Calculated properties

## GaH$_2$⁻ + Br dissociation channel of electron attachment to an isolated GaH$_2$Br molecule
CCSD(T)//ωB97X-D3(BJ) results
remark: not checked against measurements
0 K thermochemical limit for the reaction: 2.77 eV